Within r2SCAN meta-GGA, Cd7Sb (P4/mmm) (on the lattice of Cd7Ge) is found to have a mean distance to the nearest neighbour of 3.065 Å and a mean distance from the Sb site to its 12 nearest neighbours of 3.179 Å.
Within DFT (PBEsol), Pb2Ag2CTe (P-6m2) (on the lattice of Ba2Ag2CTe) is found to have a mean distance to the nearest neighbour of 2.761 Å and a mean distance from the Pb site to its 6 nearest neighbours of 3.093 Å.